compound	space group	functional	remark	enthalpy of formation [eV atom⁻¹]
Sn2Ga2Te5	P-3m1	r²SCAN+SOC	doubtful: it includes the strain energy of another functional's geometry	-0.2